First-principles data

crystal, symmetry, method, result
LaCoSb2, "I4/mmm, #139", r2SCAN, nearest neighbours (Co–Sb) 2.56 Å; nearest neighbours (Sb–Sb) 3.14 Å; nearest neighbours (La–Co) 3.29 Å
CaLa3Rh4O12, "Pm, #6", r2SCAN, nearest neighbours (Rh–O) 2.00 Å; nearest neighbours (Ca–O) 2.31 Å; nearest neighbours (La–O) 2.36 Å
ScNiPtSn, "F-43m, #216", r2SCAN, nearest neighbours (Ni–Sn) 2.78 Å; nearest neighbours (Sc–Ni) 2.78 Å; nearest neighbours (Sc–Pt) 2.78 Å
Sc5FeCu4, "P4/mmm, #123", r2SCAN, nearest neighbours (Sc–Fe) 2.79 Å; nearest neighbours (Sc–Cu) 2.80 Å
Cs2GaVCl6, Fm-3m, r2SCAN+U+rVV10, nearest neighbours (V–Cl) 2.40 Å; nearest neighbours (Ga–Cl) 2.82 Å; nearest neighbours (Cs–Cl) 3.70 Å
WNi9Al2, "P4/mmm, #123", r2SCAN, nearest neighbours (Ni–Al) 2.46 Å; nearest neighbours (Ni–Ni) 2.50 Å; nearest neighbours (W–Ni) 2.51 Å
MgZnBr4, "C2/m, #12", r2SCAN+rVV10, nearest neighbours (Zn–Br) 2.62 Å; nearest neighbours (Mg–Br) 2.66 Å
CaPdAl11, "C2/m, #12", r2SCAN, nearest neighbours (Al–Al) 2.60 Å; nearest neighbours (Pd–Al) 2.60 Å; nearest neighbours (Ca–Al) 3.30 Å
C9H14O3, "P-1, #2", r2SCAN+rVV10, nearest neighbours (H–O) 0.98 Å; nearest neighbours (C–H) 1.09 Å; nearest neighbours (C–O) 1.23 Å; nearest neighbours (C–C) 1.35 Å
YRh2Sb, "P21/m, #11", r2SCAN, nearest neighbours (Rh–Sb) 2.71 Å; nearest neighbours (Y–Rh) 2.79 Å
GaGePo, "R-3m, #166", r2SCAN+rVV10, nearest neighbours (Ga–Ge) 2.43 Å; nearest neighbours (Ga–Po) 2.74 Å
NaLi2PSe4, "I-42m, #121", r2SCAN, nearest neighbours (P–Se) 2.21 Å; nearest neighbours (Li–Se) 2.56 Å; nearest neighbours (Na–Se) 3.12 Å